{"formula": "fragmentation Ta(NH)Cl4(a) → TaCl4(a) + NH(a) on (10-11)-oriented ε-TaN with nitrogen termination", "xc": "harmonic transition-state theory on RPBE//rev-vdW-DF2", "remark": "the saddle has no imaginary mode on a rigid slab; the barrier may be too low, as DFT didn't follow the whole path", "log10 of the site-normalized backward rate constant in s⁻¹ at unit coverages, 300 °C": 1.2}
{"formula": "TiO2:Bi,F (rutile, 1 Bi_Ti + 1 F_O in 16 f.u.)", "case": "most stable configuration found, cell and ions fully relaxed, P1 symmetry, ideal rutile axes (a ≤ b)", "xc": "DFT-PBEsol", "remark": "the same calculation in r2SCAN+rVV10 missed its lab check; the rutile cell can't hold a distortion that may lower it; functionals disagree on whether it's polar; the cell is polar, so this may be a frozen ferroelectric's response; undoped rutile TiO2 comes out much too soft", "soft-mode frequency along the a axis [cm-1]": 62, "soft-mode frequency along the b axis [cm-1]": 62, "ω_soft (E ∥ c) [cm-1]": 42, "fraction of the a-axis ionic permittivity due to the soft mode": 0.58, "Δε_soft/ε_ion along b": 0.56, "soft-mode share of the c-axis lattice permittivity": 0.69}
{"formula": "tetragonal P4mm BaTiO3(001) ferroelectric capacitor with Pt(001) electrodes under short-circuit boundary conditions", "case": "17 cation planes thick, ending in TiO2, fcc Pt strained to fit the film, abrupt single-domain model, with Al in place of all the outermost cations at its top interface, polarized toward the top interface, reached by spontaneous reversal from the opposite polarity, planes counted from the interface that the polarization points away from", "xc": "r2SCAN+rVV10", "remark": "not checked against measurements", "out-of-plane polar cation–anion displacement in cation layer 1 [Å]": 0.03, "out-of-plane polar cation–anion displacement in cation layer 2 [Å]": 0.10, "out-of-plane polar cation–anion displacement in cation layer 3 [Å]": 0.11, "out-of-plane polar cation–anion displacement in cation layer 4 [Å]": 0.09, "out-of-plane polar cation–anion displacement in cation layer 5 [Å]": 0.11, "out-of-plane polar cation–anion displacement in cation layer 6 [Å]": 0.09}
{"formula": "abstraction Nb(CH3)3Cl2(g) + Cl(g) → Nb(CH2)(CH3)2Cl2(g) + HCl(g)", "xc": "transition-state theory with Eckart tunneling on ωB97M-V//ωB97X-D3(BJ)", "remark": "not checked against measurements", "high-pressure-limit log₁₀(reaction efficiency per collision) at 100 °C": -0.8, "high-pressure-limit log₁₀(reaction efficiency per collision) at 200 °C": -1.0, "high-pressure-limit log₁₀(reaction efficiency per collision) at 300 °C": -1.2, "high-pressure-limit log₁₀(reaction efficiency per collision) at 400 °C": -1.3}